Formula  Symmetry  Case  Method  Remark  Change in the work of rigid separation from the pure host value, per calcium atom [eV]  Maximum traction under rigid separation (estimated at the r2SCAN peak-traction opening) [GPa]  Relative shift of the maximum traction from the pure-crystal value, estimated at the opening of maximum traction in r2SCAN [%]
copper  #225  (100) cleavage through a layer of substitutional Ca on Cu sites, Ca coverage 3.92 atoms nm⁻² or 1 per 4 primitive 1×1 cells, no net cell charge, cleavage through a 1.79 Å interlayer gap  r²SCAN+rVV10 on r²SCAN geometries  not checked against measurements  -1.15  19.6  -22.4